First-principles data

A P atom (bonded to 3 Cl) of gaseous phosphorus trichloride (PCl3) (isolated molecule) was studied in all-electron r2SCAN ΔSCF on r2SCAN+rVV10 geometries, where its P 2p3/2 BE shift from P with 3 bonded H neighbors in PH3 vapor equals 2.66 eV.

Within PBEsol ΔSCF on r2SCAN+rVV10 geometries, a P atom (bonded to 3 H, and to Hf of the surface) of intact adsorbed PH3 on monoclinic HfO2 with a fluorinated (001) face carrying bridging fluorine at an areal density of 7.6 nm⁻² (coverage 0.95 per nm²) (remark: not checked against measurements; one of several forms of this termination; the surface is metastable, as it has a lower form) is found to have a P 2p3/2 BE shift from P with 3 bonded H neighbors in PH3 vapor of 0.03 eV.